First-principles data

(100)-oriented TaWSi4 surface (No. 65), 6.9-Å-thick slab
functional: PBEsol
nearest-neighbor distance averaged over all atoms: 2.567 Å
z_max − z_min of the slab's atomic positions: 4.743 Å
separation of the closest pair of atoms: 2.487 Å

W2MoS6 (No. 8), freestanding sheet, 3L
functional: rVV10
energy of cleavage: 0.48 J/m^2

Li2ZnGe (No. 216)
functional: rev-vdW-DF2
density of states within about 0.4 eV of the Fermi energy: 0.064 states/eV per atom

HfSTe, freestanding sheet
functional: LDA
remark: doubtful
density of states within about 0.4 eV of the Fermi energy: 0.208 states/eV per atom